Calculated properties

compound & case & theory & remark & net Ir growth per cycle (200 °C) [atoms/nm²] \\
\hline
thermal ALD of Ir on Ir(100) using sequential pulses of Ir(EtCp)(COD), O$_{3}$ and H$_{2}$ & doses: 10 Pa for 2 s then 100 Pa for 10 s then 100 Pa for 10 s, with 5 s purges, cod: 1,5-cyclooctadiene & a mean-field microkinetic model on optB88-vdW//rev-vdW-DF2 (worse than guessing on published processes) & this model missed its lab check; the model has no sink for the precursor's carbon, so any that stays limits growth; no growth of Ir; that may be false, as this functional puts deposition too far uphill & 0.047 \\